Calculated properties

r2SCAN meta-GGA predicts that BaCuAuSn2 (I-4m2) has a principal EFG component V_zz at the Ba site of -0.27 ×10²¹ V/m², an asymmetry parameter of the electric field gradient at Ba of 0.00, a magnitude of C_Q(Ba) of 1.56 MHz, a highest nuclear quadrupole resonance frequency of barium of 0.779 MHz, a principal EFG component V_zz at the Cu site of -1.02 ×10²¹ V/m² and an asymmetry parameter of the electric field gradient at Cu of 0.00.